Calculated properties

Q: What does PBE0-D3(BJ)//ωB97X-D3(BJ) give for the CoF⁺ + Cl + 2e⁻ channel in electron ionization of gaseous CoFCl (remark: not checked against measurements)?
A: The thermochemical threshold energy at 0 K is 13.00 eV.

Task: estimate the CCSD(T)//ωB97X-D3(BJ) result for the gas-phase dissociative electron attachment e⁻ + SiF3(NHMe) → SiF2(NHMe) + F⁻ (remark: not checked against measurements).
Answer: thermochemical threshold energy at 0 K 3.74 eV

Q: What does B2GP-PLYP-D3(BJ)//ωB97X-D3(BJ) give for the gas-phase dissociative ionization e⁻ + GaMe(iPr) → GaMe + iPr⁺ + 2 e⁻ (remark: not checked against measurements)?
A: The thermochemical threshold energy at 0 K is 8.37 eV.

Q: What does CCSD(T)//ωB97X-D3(BJ) give for the gas-phase dissociative electron attachment e⁻ + SiHClBr → SiHBr + Cl⁻ (remark: not checked against measurements)?
A: The thermochemical threshold energy at 0 K is -0.26 eV.

Q: What does B2GP-PLYP-D3(BJ)//ωB97X-D3(BJ) give for the GaBr2(C2H4)⁺ + Br + 2e⁻ channel in electron ionization of gaseous GaBr3(C2H4) (remark: not checked against measurements)?
A: The thermochemical threshold energy at 0 K is 10.43 eV.

Task: estimate the r2SCAN-D4//ωB97X-D3(BJ) result for the gas-phase dissociative electron attachment e⁻ + WF3Cl2 → WF3Cl + Cl⁻ (remark: not checked against measurements; a ground state's spin is unsure).
Answer: thermochemical threshold energy at 0 K 0.04 eV

Task: estimate the B2GP-PLYP-D3(BJ)//ωB97X-D3(BJ) result for the gas-phase dissociative electron attachment e⁻ + SiF2(OtBu) → SiF2⁻ + OtBu (remark: not checked against measurements).
Answer: thermochemical threshold energy at 0 K 2.77 eV

Task: estimate the PBE0-D3(BJ)//ωB97X-D3(BJ) result for the gas-phase ion-pair formation e⁻ + CHF2CF2CH2F → CH2FCF2⁻ (as loosely held pieces) + CHF2⁺ + e⁻ (parent molecule: 1,1,2,2,3-pentafluoropropane) (remark: not checked against measurements).
Answer: thermochemical threshold energy at 0 K 10.47 eV

Task: estimate the ωB97M-V//ωB97X-D3(BJ) result for the gas-phase ion-pair dissociation e⁻ + AlBrI2 → AlBrI⁺ + I⁻ + e⁻ (remark: not checked against measurements).
Answer: thermochemical threshold energy at 0 K 7.71 eV

Task: estimate the B2GP-PLYP-D3(BJ)//ωB97X-D3(BJ) result for gas-phase negative ion formation via e⁻ + CoOF → CoO⁻ + F (remark: not checked against measurements; a ground state's spin is unsure).
Answer: thermochemical threshold energy at 0 K 3.74 eV

Q: What does r2SCAN-D4//ωB97X-D3(BJ) give for the gas-phase dissociative ionization e⁻ + 4-FC6H4NH2 → C6H5FN⁺ (SMILES [NH]c1ccc(F)cc1) + H + 2 e⁻ (parent molecule: 4-fluoroaniline)?
A: The thermochemical threshold energy at 0 K is 11.64 eV.

Q: What does ωB97M-V//ωB97X-D3(BJ) give for the ionizing collision of an electron with a free AlF2Br molecule producing AlFBr + F⁺ + 2e (remark: not checked against measurements)?
A: The thermochemical threshold energy at 0 K is 24.02 eV.

Q: What does PBE0-D3(BJ)//ωB97X-D3(BJ) give for the gas-phase ion-pair formation e⁻ + OiPr → MeCHO⁺ + CH3⁻ + e⁻ (parent molecule: isopropoxyl radical) (remark: not checked against measurements)?
A: The thermochemical threshold energy at 0 K is 10.44 eV.

Task: estimate the CCSD(T)//ωB97X-D3(BJ) result for the gas-phase ion-pair dissociation e⁻ + NHCl → NCl⁺ + H⁻ + e⁻ (remark: not checked against measurements).
Answer: thermochemical threshold energy at 0 K 13.33 eV

Task: estimate the r2SCAN-D4//ωB97X-D3(BJ) result for the reaction InCl3(OH2)(g) + e⁻ → InCl3⁻(g) + H2O⁺(g) + e⁻ (remark: not checked against measurements).
Answer: thermochemical threshold energy at 0 K 10.65 eV

Task: estimate the B2GP-PLYP-D3(BJ)//ωB97X-D3(BJ) result for the gas-phase dissociative ionization e⁻ + Mo(NtBu)2(NMe2) → Mo(NtBu)2 + NMe2⁺ + 2 e⁻ (remark: not checked against measurements; a ground state's spin is unsure; the ion is taken intact, though it has a lower isomer).
Answer: thermochemical threshold energy at 0 K 12.65 eV

Q: What does PBE0-D3(BJ)//ωB97X-D3(BJ) give for the gas-phase DEA channel Ru(CO)(PF3) + e⁻ → Ru(CO)⁻ + PF3 (remark: not checked against measurements; a ground state's spin is unsure)?
A: The thermochemical threshold energy at 0 K is 0.64 eV.

Q: What does B2GP-PLYP-D3(BJ)//ωB97X-D3(BJ) give for dissociative attachment of a free electron to an isolated VS molecule producing V and S⁻ (remark: not checked against measurements; a ground state's spin is unsure)?
A: The thermochemical threshold energy at 0 K is 2.12 eV.

Q: What does r2SCAN-D4//ωB97X-D3(BJ) give for the gas-phase dissociative ionization e⁻ + SiMe2(OMe) → SiMe(OMe)⁺ + CH3 + 2 e⁻ (remark: not checked against measurements)?
A: The thermochemical threshold energy at 0 K is 9.95 eV.

Task: estimate the B2GP-PLYP-D3(BJ)//ωB97X-D3(BJ) result for gas-phase negative ion formation via e⁻ + CF3OO → CF3O⁻ + O (parent molecule: trifluoromethylperoxyl radical) (remark: not checked against measurements).
Answer: thermochemical threshold energy at 0 K -2.07 eV

Task: estimate the PBE0-D3(BJ)//ωB97X-D3(BJ) result for the gas-phase dissociative electron attachment e⁻ + Si(O)H(OH) → SiO(OH)⁻ + H (remark: not checked against measurements).
Answer: thermochemical threshold energy at 0 K 1.14 eV

Q: What does CCSD(T)//ωB97X-D3(BJ) give for the gas-phase DEA channel Rh(SiH3)(CO) + e⁻ → Rh(CO)⁻ + SiH3 (remark: not checked against measurements; some of this molecule's thresholds have a large triples correction)?
A: The thermochemical threshold energy at 0 K is 1.52 eV.

Q: What does ωB97M-V//ωB97X-D3(BJ) give for the CoI2⁺ + I + 2e⁻ channel in electron ionization of gaseous CoI3 (remark: not checked against measurements; includes a large, rough spin-orbit shift; a ground state's spin is unsure)?
A: The thermochemical threshold energy at 0 K is 10.19 eV.

Task: estimate the ωB97M-V//ωB97X-D3(BJ) result for the gas-phase dissociative ionization e⁻ + TaH4 → TaH3 + H⁺ + 2 e⁻ (remark: not checked against measurements).
Answer: thermochemical threshold energy at 0 K 16.50 eV

Task: estimate the ωB97M-V//ωB97X-D3(BJ) result for the gas-phase ion-pair formation e⁻ + AlH2(OSiMe3) → AlH2⁺ + OSiMe3⁻ + e⁻ (remark: not checked against measurements).
Answer: thermochemical threshold energy at 0 K 9.90 eV

Q: What does CCSD(T)//ωB97X-D3(BJ) give for the ionizing collision of an electron with a free AlF(NH2) molecule producing Al(NH2) + F⁺ + 2e (remark: not checked against measurements)?
A: The thermochemical threshold energy at 0 K is 22.25 eV.

Q: What does PBE0-D3(BJ)//ωB97X-D3(BJ) give for the gas-phase dissociative electron attachment e⁻ + WCl5(OH2) → WCl4(OH2)⁻ + Cl (remark: not checked against measurements)?
A: The thermochemical threshold energy at 0 K is 0.60 eV.

Q: What does PBE0-D3(BJ)//ωB97X-D3(BJ) give for the gas-phase dissociative electron attachment e⁻ + (CH2SiCl2)2 → C2H4Cl3Si2⁻ (SMILES Cl[Si]1C[Si](Cl)(Cl)C1) + Cl (parent molecule: 1,1,3,3-tetrachloro-1,3-disilacyclobutane) (remark: not checked against measurements)?
A: The thermochemical threshold energy at 0 K is 2.41 eV.

Q: What does PBE0-D3(BJ)//ωB97X-D3(BJ) give for the gas-phase dissociative electron attachment e⁻ + tmeda → CH2NMe2⁻ + CH2NMe2 (parent molecule: tetramethylethylenediamine) (remark: not checked against measurements)?
A: The thermochemical threshold energy at 0 K is 3.27 eV.

Q: What does ωB97M-V//ωB97X-D3(BJ) give for the gas-phase dissociative electron attachment e⁻ + Rh(MeCp)(C2H4)2 → Rh(C2H4)2⁻ + MeCp (remark: not checked against measurements)?
A: The thermochemical threshold energy at 0 K is 2.41 eV.

Q: What does B2GP-PLYP-D3(BJ)//ωB97X-D3(BJ) give for the gas-phase ion-pair formation e⁻ + ZnEt(iBu) → Zn(iBu)⁺ + C2H5⁻ + e⁻ (remark: not checked against measurements)?
A: The thermochemical threshold energy at 0 K is 9.80 eV.

Q: What does B2GP-PLYP-D3(BJ)//ωB97X-D3(BJ) give for the gas-phase electron collision with CF3CH=CHF that yields a singly charged atomic fluorine cation, neutral CF3CHCH and 2 free electrons (parent molecule: (E)-1,3,3,3-tetrafluoropropene) (remark: this method's mean absolute error is over its lab check's limit)?
A: The thermochemical threshold energy at 0 K is 22.65 eV.